DFT results

Cd2HgSSe2 (space group Cmc21)
functional: Stillinger-Weber (force field)
lowest optical phonon at the zone centre (negative if imaginary): 64.89 cm⁻¹

WMo2Cr (space group P4mm, no. 99)
functional: PET-OMat-S (machine-learned potential)
lowest optical phonon at the zone centre (negative if imaginary): 124.1 cm⁻¹

Sr2ZnPAs (space group P21/m, no. 11)
functional: PET-MAD-S 1.6 (machine-learned potential)
lowest optical phonon at the zone centre (negative if imaginary): 54.77 cm⁻¹

La2PbI2 (space group R-3m)
functional: rVV10
lowest optical phonon at the zone centre (negative if imaginary): 53.04 cm⁻¹

YSc2N (space group R-3m, no. 166)
functional: SevenNet-0 (machine-learned potential)
lowest optical phonon at the zone centre (negative if imaginary): 53.45 cm⁻¹

La4Bi2AsN2 (space group C2/m, no. 12)
functional: PET-OMat-S (machine-learned potential)
lowest optical phonon at the zone centre (negative if imaginary): 31.33 cm⁻¹

HgAsP (space group R3m, no. 160)
functional: r²SCAN
lowest optical phonon at the zone centre (negative if imaginary): 18.55 cm⁻¹

TiNbMo4Ru2 (space group R-3m, no. 166)
functional: GGA-PBEsol
lowest optical phonon at the zone centre (negative if imaginary): 98.53 cm⁻¹